Computed values

Within r²SCAN, Ra2BiCmO6 [C2/m] is found to have an effective mass of holes at 2° to the bc-plane normal of 0.79 m_e, a m* of holes at 2° from the c-axis of 1.6 m_e and a hole effective mass along [010] of 1.6 m_e. Within r²SCAN, BaV<sub>12</sub>S<sub>16</sub> [Cm] is found to have an electron effective mass of 8.80 m_e. BaLaAgTe<sub>2</sub>Se [Cmcm] was studied in r2SCAN+rVV10, where its electron effective mass equals 0.61 m_e. Within r²SCAN, monoclinic cesium bisulfate is found to have a second-order elastic constant C<sub>11</sub> of 28.6 GPa, a second-order elastic constant C<sub>12</sub> of 11.3 GPa, a second-order elastic constant C<sub>13</sub> of 6.5 GPa, a second-order elastic constant C<sub>22</sub> of 27.0 GPa, a second-order elastic constant C<sub>23</sub> of 18.4 GPa and a second-order elastic constant C<sub>33</sub> of 35.4 GPa. Within r²SCAN, Cu<sub>4</sub>NiSi<sub>2</sub>S<sub>7</sub> [P1] is found to have an n-type DOS effective mass of 9.6 m_e, an effective density of states at the conduction band edge at 300 K of 7.5e+20 cm^-3, a separation between the lowest conduction band and the next one of the same spin of 0.18 eV, a m<sub>h</sub>* of 0.77 m_e, a valence band DOS mass of 1.2 m_e and a valence band effective density of states N<sub>v</sub> at 300 K of 3.3e+19 cm^-3. ZrTiCu<sub>2</sub> [P4/mmm] was studied in r²SCAN, where its interband ε<sub>2</sub> at 0.5 eV equals 63, its interband ε<sub>2</sub> at 0.75 eV equals 64, its interband ε<sub>2</sub> at 1 eV equals 40, its interband ε<sub>2</sub> at 1.25 eV equals 23, its interband ε<sub>2</sub> at 1.5 eV equals 19 and its interband ε<sub>2</sub> at 2 eV equals 16. YNi<sub>4</sub>Rh [Cmmm] was studied in r²SCAN, where its interband ε<sub>2</sub> at 0.5 eV equals 80, its interband ε<sub>2</sub> at 0.75 eV equals 57, its interband ε<sub>2</sub> at 1 eV equals 46, its interband ε<sub>2</sub> at 1.25 eV equals 38, its interband ε<sub>2</sub> at 1.5 eV equals 32 and its interband ε<sub>2</sub> at 2 eV equals 23. Within r²SCAN, plutonium(III) phosphate monazite is found to have a second-order elastic constant C<sub>46</sub> of -10.4 GPa.